formula  case  method  remark  core-level O 1s binding-energy shift (relative to O bonded to C in gaseous Hthd, after adding the adsorbate-free surface's work function) [eV]
clean Mo(110) surface  O atom (bonded to C, and to 3 Mo of the surface) of intact adsorbed 2,2,6,6-tetramethyl-3,5-heptanedione (enol), at a coverage of 0.65/nm²  RPBE ΔSCF on r²SCAN+rVV10 geometries  not checked against measurements  -0.86